Simulation summary

At the r2SCAN+rVV10 level, the (031) surface of TaPd2 (Immm) shows a work function of 4.8 eV.
According to r2SCAN, a (001)-oriented surface of orthorhombic MgB2C2 (Cmce) has a work function of 3.7 eV.
According to r2SCAN, a (110)-oriented surface of monoclinic Pd3Si2 (P21/m) has a work function of 4.7 eV.
According to r2SCAN, a (0001)-oriented surface of hexagonal Mo3W2Mg3N10 (P63/mmc) has a work function of 3.3 eV.
According to r2SCAN, a (001)-oriented surface of tetragonal Al2Pd2Sr (I4/mmm) has a work function of 2.3 eV.
At the r2SCAN+rVV10 level, a (311)-oriented surface of cubic ordered ScGa0.5Al0.5 (Fm-3m) shows a work function of 3.4 eV.
At the r2SCAN level, a (10-12)-oriented surface of hexagonal BeMgBN (P63/mmc) shows a work function of 3.2 eV.
According to r2SCAN+rVV10, a (102)-oriented surface of tetragonal SnThN (P4/nmm) has a work function of 3.3 eV.
According to r2SCAN, the (111) surface of W3Ge (Pm-3n) has a work function of 4.3 eV.
At the r2SCAN+rVV10 level, a (110)-oriented surface of tetragonal AlTa5Sb2 (I4/mcm) shows a work function of 4.4 eV.
At the r2SCAN level, the (12-31) surface of V3B7 (P6/m) shows a work function of 4.8 eV.
According to r2SCAN, the (100) surface of BaMgAg4 (Cmmm) has a work function of 3.5 eV.
At the r2SCAN level, a (101)-oriented surface of orthorhombic BeGeP2 (Pmma) shows a work function of 4.9 eV.
According to r2SCAN, a (0001)-oriented surface of hexagonal Ta2Zr3Ge3 (P63/mcm) has a work function of 3.6 eV.
At the r2SCAN+rVV10 level, the (001) surface of Tm3S4 (Pmmm) shows a work function of 3.6 eV.
At the r2SCAN level, a (22-43)-oriented surface of hexagonal HgLi2 (P6222) shows a work function of 3.3 eV.
At the r2SCAN level, the (110) surface of Ni3GaB (Pm-3m) (no spin) shows a work function of 4.6 eV.
At the r2SCAN level, a (031)-oriented surface of orthorhombic Mo3C2 (Pnnm) shows a work function of 4.2 eV.
At the r2SCAN level, the (001) surface of Sr5Pd4S (P-4m2) shows a work function of 2.5 eV.
According to r2SCAN, a (100)-oriented surface of cubic Ir2Sc2Ba3O12 (Pn-3m) has a work function of 4.1 eV.
At the r2SCAN level, a (10-10)-oriented surface of hexagonal ScAs (P63/mmc) shows a work function of 4.9 eV.
According to r2SCAN, a (0001)-oriented surface of hexagonal Hf4C3S (P63/mmc) has a work function of 5.1 eV.
At the r2SCAN level, a (210)-oriented surface of XA-type CoFe2Si shows a work function of 4.3 eV.
At the r2SCAN+rVV10 level, a (10-12)-oriented surface of trigonal ZrSc2Se3 (P-3m1) shows a work function of 3.3 eV.
At the r2SCAN level, the (111) surface of MnCo2Ga4 (P4/mmm) shows a work function of 4.3 eV.
According to r2SCAN, a (102)-oriented surface of tetragonal PdNiFe2 (P4/mmm) has a work function of 4.7 eV.
According to PBEsol, a (101)-oriented surface of orthorhombic Hf3ON (Fddd) has a work function of 3.4 eV.
At the r2SCAN+rVV10 level, the (10-14) surface of Hf2N (R-3m) shows a work function of 3.6 eV.
At the r2SCAN level, the (10-14) surface of ScTi2B4C (P63/mmc) shows a work function of 3.7 eV.
According to r2SCAN+rVV10, a (11-21)-oriented surface of hexagonal Cd2Hg (P63/mmc) has a work function of 4.1 eV.
At the r2SCAN level, a (10-13)-oriented surface of hexagonal NbScB4 (P6/mmm) shows a work function of 3.9 eV.
At the r2SCAN level, the (10-10) surface of Ti2Be2C3 (P63/mmc) shows a work function of 4.2 eV.